Computed values

shorted Hf0.5Zr0.5O2-based FeCAP (Pca21 phase, (111) orientation) with Pt(111) electrodes, 6 cation planes thick, ordered alloy, fcc Pt strained to fit the film, abrupt single-domain model, polarization counted from cubic fluorite, polarized from bottom to top, with one O vacancy in the outermost layer at the top interface, one per 45 Å², neutral cell by RPBE on r2SCAN+rVV10 geometries (remark: not checked against measurements; an electrode reconstructed) → uncorrected vacancy formation energy referenced to O2 at 0 K 2.10 eV
the reaction Al(N(CH3)2)3* + TaCl5* → Al(N(CH3)2)3Cl* + TaCl4* on Al-terminated Al3Ta(110) by RPBE//rev-vdW-DF2 (remark: this method puts whole depositions too far uphill; the program warned about an electronic state) → reaction energy at infinite separation of the adsorbed species -0.43 eV
reaction of HF2⁻(aq) with the silicon nitride model cage Si4(NH)6 that breaks the Si–N bond of Si(OH)-NH at one corner (remaining corners terminated with H), direct mechanism with no adduct intermediate, 3 additional explicit waters, etchant concentration 1 mol/L by ωB97M-V/C-PCM//B3LYP-D4 (remark: this method missed its lab check; ωB97M-V's Si-N barriers are far below those from measured etch rates) → Gibbs energy of activation at 25 °C taken as the largest increase from the reactants or any preceding minimum 57.8 kJ mol⁻¹, per-bond log10 TST rate (rate in s⁻¹) for 1 M etchant at T = 25 °C 2.7
amorphous In-Ga-Zn-O (In:Ga:Zn = 3:1:1), O atom (neighbours Ga at 1.81 Å (which has 4 O), In at 2.08 Å (6 O), In at 2.17 Å (5 O)), defect-free, melt-quenched sample 4, broadened by 1 eV, energy scale aligned to the experimental peak of ZnO by r2SCAN with a full core hole (remark: such values missed their lab check; a learned potential made the glass) → O K-edge onset energy (σ = 0.25 Mb) 531.56 eV, spectral centroid Ec of the oxygen K-edge absorption in the range 528 to 548 eV 538.53 eV, O K-edge NEXAFS peak position (1st of 4) 532.9 eV, O K-edge NEXAFS peak energy (2nd peak out of 4) 537.6 eV, E_peak (O K-edge absorption, peak 3 of 4) 539.7 eV, O K-edge XAS peak position (4th of 4 peaks) 542.1 eV
organosilica glass (SiCOH) with Si:CH3 = 3:1 (model composition Si30C10O55H30), reaction Si-O + H2 → Si-H + H-O of one molecule with one Si-O bond, one scissile bond of 1.62 Å selected for a low-lying transition state, with 4 O around the target Si and 2 Si around the leaving O, whose other bond is at 122° to it by rev-vdW-DF2 on r2SCAN+rVV10 geometries (remark: not checked against measurements; the glass is a bond-switching model) → energy of the pre-reaction complex relative to the gas-phase molecule and the bare glass -0.11 eV
amorphous SiO2 with 4.1 OH per 100 Å² of surface, MoO2Cl2 adsorbed on a full inhibitor layer of hexamethyldisilazane (bound by SiMe3(NHSiMe3) + H* → SiC3H9* + SiC3H11N; 2.8 per nm²), less one molecule per cell,, surface cell area 1.45 nm² by ωB97M-V//r2SCAN+rVV10 (remark: not checked against measurements; one patch of a glass that a learned potential made; the slab has a lower form) → E_ads of the molecule (negative = bound) -0.55 eV
non-crystalline InGaZnO4, O atom (bonded to 2 In and 1 Ga; 3.98 Å from the defect) at interstitial H (charge +1; as a hydroxyl; nearest metals Ga at 2.4 Å, Ga at 2.6 Å, In at 2.7 Å, In at 2.8 Å and In at 2.8 Å) by r2SCAN (remark: not checked against measurements; a learned potential made the glass; without the cell's charged background, about 0.2 eV higher per unit of positive charge; with the core hole its sign may differ) → initial-state O 1s core-level binding energy shift relative to the O average in the defect-free film -0.41 eV, initial-state chemical shift of the O 1s XPS binding energy from the same atom's defect-free value 0.08 eV
*RhCl(PF3)2 + *Al(CH3)2 → *Al(CH3)2Cl + *Rh(PF3)2 on the mixed Al/Rh-terminated RhAl(110) surface by harmonic transition-state theory on rev-vdW-DF2 (remark: this method missed its lab check on barriers; only an estimate, as no saddle converged) → log10(k_rev/s⁻¹) at 300 °C, per site at unit coverages 5.7
interstitial carbon at the asymmetric 35.4° Σ27 grain boundary (1 -4 1)/(-11 -4 5) in face-centred cubic copper, rank 2 among 65 sites, lowest MLIP energy first, solute density 1.23 nm⁻² by r2SCAN + Landauer transport (remark: this method missed its lab check on pure metals' clean boundaries) → ΔRA relative to the clean boundary 0.137 fΩ m², resistance–area product (RA) 0.304 fΩ m², ⟨R⟩, average electron reflection probability 25.6 %, Landauer conductance per unit area 0.8416 ×10¹⁵ S/m²
germanium, substitutional Ni, spin magnetic moments of 1 and 2 μB in charge states -1 and -2, respectively by HISS (remark: the spin is unsure; such barriers missed their lab check, and real ones can be far lower) → classical barrier for electron capture at charge state -1 (configuration-coordinate diagram) 1.23 eV, Marcus barrier for conduction-band electron capture by the -1 charge state 0.97 eV, Marcus-theory energy barrier to hole capture, initial charge -2 0.29 eV
elementary step CoH(PF2)(PF3)* → CoH(PF3)* + PF2* on CoAl(110) with mixed Al/Co termination by optB88-vdW//rev-vdW-DF2 (remark: this method puts whole depositions too far uphill; a ligand is bound by another atom than usual; the program warned about an electronic state) → reaction energy at infinite separation of the adsorbed species 0.15 eV
amorphous In-Ga-Zn-O (In:Ga:Zn = 2:1:2), O atom (bonded to 1 In, 1 Ga and 1 Zn at 1.93 to 2.08 Å), pristine, quenched model 3 by HSE06 on r2SCAN geometries (remark: such values missed their lab check; a learned potential made the glass) → ¹⁷O quadrupole coupling C_Q (eQV_zz/h) 3.69 MHz
clean RuAl(110) surface, Cl atom (bonded to W, and to Al and 2 Ru of the surface) of intact adsorbed WCl6, areal coverage of 1.00 per square nanometer by r2SCAN ΔSCF on r2SCAN+rVV10 geometries (remark: not checked against measurements; at best metastable, as a reacted form is lower) → Cl 2p3/2 core-electron binding energy shift (ΔCEBE) relative to Cl bound to W in an isolated WCl6 molecule once the adsorbate-free substrate's work function is added -1.53 eV, initial-state term of ΔEB(Cl 2p3/2) relative to Cl attached to W in WCl6 gas, after adding the work function Φ of the adsorbate-free surface 0.71 eV, final-state relaxation contribution to the Cl 2p3/2 chemical shift from chlorine bonded to tungsten in the free WCl6 molecule, vacuum-referenced by adding the adsorbate-free surface's work function -2.24 eV
nickel, substitutional Zn by RPBE (remark: this method missed its lab check) → Ω_rel 2.2 Å³, biaxial strain coefficient of the formation energy, (111) plane, tensile strain positive -35 meV/%, ∂E_form/∂ε for [100] uniaxial loading with free lateral relaxation, tensile strain positive -7 meV/%
wurtzite Al0.67Sc0.33N with Ca on 2.08% of the cation sites and Hf on 2.08% of the cation sites, stress-free, one quasi-random Al30Sc16HfCaN48 cell, uniform polarization reversal through the layered hexagonal structure by HSE06 on r2SCAN+rVV10 geometries (remark: not checked against measurements) → energy barrier for polarization reversal 75.4 meV per formula unit
ring opening of adsorbed cyclo[CCCHCHCH] to adsorbed CHCHCHCC on the Si-terminated (011) surface of PtSi (lattice parameters b < a < c) by r2SCAN+rVV10//rev-vdW-DF2 (remark: not checked against measurements; the surface itself rearranges) → reaction energy at infinite separation of the adsorbed species 0.80 eV